alpha-titanium, (0001)-oriented surface, film 18.3 angstroms in thickness | DFT-PBE | computed E_g: 0.0 eV [measured: bulk Ti (P63/mmc): band gap 0 eV (a metal, no gap)]